DFT results

Mg replacing Al, Ga or In at the interface of In0.5Al0.5P grown on (001) In0.5Ga0.5P, incorporated dose: 1.55x10^14 at/cm2 | hybrid DFT (HSE06) | energy at the Ga site in bulk In0.5Ga0.5P relative to the main interface site: -0.03 eV | relative energy E_rel at the gallium site in the 4th atomic plane of In0.5Ga0.5P (main interface site as reference): 0.00 eV | site energy when replacing gallium in the second atomic layer of In0.5Ga0.5P, with the main interface site taken as zero: 0.01 eV | energy at the Al site in bulk In0.5Al0.5P relative to the main interface site: 0.11 eV
tetragonal InGaP2(100) [zincblende (110)] covered by hexagonal NbSe2(0001) | r²SCAN+rVV10 with HSE06 band edges (remark: this method failed a lab check: a barrier's change between two metals on one substrate) | electron Schottky barrier: 1.27 eV | hole Schottky barrier: 0.51 eV
cubic MgS(100) covered by tetragonal Zr9S2(001) | r²SCAN+rVV10 with HSE06 band edges (remark: this method failed a lab check: a barrier's change between two metals on one substrate) | electron Schottky barrier: 0.87 eV | hole Schottky barrier: 2.97 eV
BiScO3–SrHfxSn1−xO3 (x = 0.5) heterointerface on a (001) BiScO3 substrate | a dielectric-dependent hybrid + spin-orbit coupling | valence band step from SrHf0.5Sn0.5O3 to BiScO3: 1.418 eV | calculated band gap Eg of BiScO3: 3.488 eV | calculated band gap Eg of SrHf0.5Sn0.5O3: 6.879 eV
Immm Sr2PdO3(001) on Fm-3m HfO2(111) | r²SCAN+rVV10 | ideal work of separation (W_sep): 1.05 J/m^2 | minimum interfacial distance: 1.97 angstrom | interface dipole barrier: -2.05 eV
fcc Ni(111) on top of cubic Ir(111) | r²SCAN+rVV10 | ideal work of separation (W_sep): 4.78 J/m^2 | minimum interfacial distance: 2.41 angstrom | work function of Ni minus that of Ir: -0.45 eV
K(110) on Na2O(110) (antifluorite structure) | r²SCAN+rVV10 with HSE06 band edges | electron Schottky barrier: 0.47 eV
platinum contact on GaN, Pt(311)/GaN(10-10), with carbon on the nitrogen site at the interface, incorporated dose: 2.02x10^14 at/cm2 | DFT (r2SCAN) (remark: an idealized interface; this method failed its lab check on Si and Ge) | segregation energy E_seg from the GaN interior: -1.60 eV | change in n-type Schottky barrier height (doped − undoped): 0.12 eV
tetragonal Sr2TiO4(001) covered by tetragonal Pt2Si(100) | r²SCAN+rVV10 with HSE06 band edges (remark: this method failed a lab check: a barrier's change between two metals on one substrate) | electron Schottky barrier: 0.91 eV | hole Schottky barrier: 2.63 eV
Pt3Te4 on ZnO(0001) | DFT (r2SCAN) | interfacial energy γ: 1.27 J/m^2
tetragonal TiGa3(101) on top of tetragonal Sr4P2O(001) | r²SCAN+rVV10 (remark: this method failed a lab check: work of separation) | ideal work of separation (W_sep): 1.23 J/m^2
tetragonal Zr3GeO8(001) on top of trigonal Ge2As2Te5(0001) | r²SCAN+rVV10 | ideal work of separation (W_sep): 0.33 J/m^2 | minimum interfacial distance: 3.27 angstrom | interface dipole barrier: 0.16 eV
crystalline CdPt–HfO2 interface | DFT (r2SCAN) (remark: a learned potential made the glass; this method failed its lab check) | effective gate work function φm,eff: 4.669 eV
substitutional Sb on the Si site at the MoSi2(110)/Si(111) interface, incorporated dose: 0.49x10^14 at/cm2 | DFT (r2SCAN) (remark: the contact is strongly strained; an idealized interface; this method failed its lab check) | ΔE_seg (bulk Si → interface): -0.78 eV | segregation energy E_seg from the MoSi2 interior: -2.37 eV
In0.25Ga0.75P0.375Sb0.625–AlP1−xSbx (x = 0.5625) heterointerface on a (001) InP substrate | HSE06 + spin-orbit coupling | valence band step from AlP0.4375Sb0.5625 to In0.25Ga0.75P0.375Sb0.625: 0.555 eV | calculated band gap Eg of AlP0.4375Sb0.5625: 1.367 eV
ZnxCd1−xS (x = 0.25)–Ge heterointerface on a (110) Ge substrate | HSE06 + spin-orbit coupling (remark: this method failed a lab check: barrier for electrons) | conduction band step from Zn0.25Cd0.75S to Ge: 0.324 eV